DFT results

Q: What does PET-OMat-S (machine-learned potential) give for the (11-20) surface of CoAg3Cu2 [P3m1] (4.1 Å film)?
A: The specific surface energy is 1.12 J/m^2.

Task: estimate the r²SCAN result for substitutional tungsten on the yttrium site in AlB2-type YB2 [P6/mmm, hexagonal] (1 in 18) (remark: doubtful).
Answer: substitutional energy 0.74 eV

Task: estimate the r2SCAN+D3(BJ) result for a neutral aluminum self-interstitial in monoclinic AlSbSe4 [C2/m, monoclinic] (36-atom cell).
Answer: N(E) within ~0.4 eV of EF 0.168 states/eV per atom

Task: estimate the GGA-PBEsol result for cubic U4PdPt3Au16 intermetallic [P-43m, cubic].
Answer: formation energy per atom -0.06 eV atom⁻¹

Task: estimate the GGA-PBEsol result for a neutral vacant aluminum site (3-fold site) in hexagonal Ba4SrGaAl5 intermetallic [P-6m2, hexagonal] (33-atom cell).
Answer: N(E) within ~0.4 eV of EF 0.695 states/eV per atom

Q: What does PBEsol+DMFT give for the (110) surface plane of monoclinic magnesium scandium manganese sulfide (Mg2Sc2MnS6) [C2/m, monoclinic] (15.7 Å film)?
A: The largest lasting magnetic moment of any d shell in the paramagnetic regime is 4.761 Bohr magnetons and the maximum short-time (τ = 0) d-shell moment is 4.786 Bohr magnetons.

Task: estimate the GGA-PBEsol result for substitutional germanium on the nitrogen site (site 5 of 6) in monoclinic barium nitride (BaN6) [P21/m, monoclinic] (1 in 48).
Answer: substitutional energy 4.23 eV

Q: What does Stillinger-Weber (force field) give for Cd4ZnSTeSe3 [C2]?
A: The S-wave velocity of the polycrystalline material is 2.350 km/s and the elastic-constant Debye temperature TD is 258.7 K.

Q: What does GGA-PBEsol give for substitutional gold on the palladium site in tetragonal SrCa2Pd2 intermetallic [P4/mbm, tetragonal] (1 in 12)?
A: The substitutional energy is -0.40 eV.

Task: estimate the GGA-PBEsol result for the (0001) surface of CaMg3Cu3 [P63/m] (6.3 Å film).
Answer: N(E) within ~0.2 eV of EF 0.518 states/eV per atom

Task: estimate the MS1 result for tetragonal Sr3LaIn4 intermetallic [P4/mmm, tetragonal].
Answer: N(E) within ~0.4 eV of EF 0.573 states/eV per atom

Q: What does PET-OMat-S (machine-learned potential) give for the (110) surface plane of tetragonal Fe5Pt2PdNi2 intermetallic [P4/mmm, tetragonal] (5.6 Å film)?
A: The specific surface energy is 2.13 J/m^2.

Task: estimate the r²SCAN result for the (100) surface plane of monoclinic Nb2W6Mo3 intermetallic [C2/m, monoclinic] (14.2 Å film).
Answer: calculated band gap 0.00 eV

Q: What does HSE give for the (100) surface plane of tetragonal Th2Pd2In intermetallic [P4/mbm, tetragonal] (11.7 Å film)?
A: The N(E) within ~0.2 eV of EF is 0.687 states/eV per atom.

Q: What does r2SCAN+SOC give for the (010) surface plane of orthorhombic Ba5Ca intermetallic [Amm2, orthorhombic] (8.5 Å film)?
A: The work function φ is 2.36 eV.

Q: What does HSE give for a neutral Te vacancy in SrAg2Te2 [I4/mmm] (25-atom cell, from the pure elements) (remark: doubtful: it includes the strain energy of another functional's geometry)?
A: The E_form is 2.02 eV.

Q: What does r²SCAN give for trigonal scandium uranium cobalt germanide (Sc3UCo6Ge2) [P3m1, trigonal]?
A: The unit-cell parameter a is 5.047 Å and the c-axis lattice parameter is 7.566 Å.

Task: estimate the r2SCAN+D3(BJ) result for monoclinic Bi2SeTe2 [C2/m, monoclinic].
Answer: cell volume per atom 33.0 Å3/atom

Q: What does GGA-PBEsol give for the (110) surface of MnPd4Al5 [P4/mmm] (8.5 Å film)?
A: The work function φ is 4.80 eV.

Q: What does r²SCAN give for substitutional lead on the silver site (site 1 of 2) in triclinic silver tungsten oxide (Ag2W2O7) [P-1, triclinic] (1 in 8)?
A: The calculated widest band gap in the vicinity of the Fermi level is 1.776 eV and the calculated HOMO-LUMO energy gap ΔEHL is 0.000 eV.

Task: estimate the MACE-MPA-0 (machine-learned potential) result for tetragonal Mg2Hg4MnZnTe8 [I-42m, tetragonal].
Answer: cell volume per atom 35.0 Å3/atom

Q: What does MACE-MPA-0 (machine-learned potential) give for orthorhombic strontium tin telluride (SrSn2Te3) [Pmc21, orthorhombic]?
A: The formation energy per atom is -0.72 eV atom⁻¹.

Task: estimate the rev-vdW-DF2 result for monoclinic Sc2In4Te3S5 [Pm, monoclinic].
Answer: cell volume per atom 27.7 Å3/atom

Q: What does r²SCAN give for the (100) surface of PrTeCl [P4/nmm] (4.4 Å film)?
A: The CBM depth below vacuum is 5.19 eV.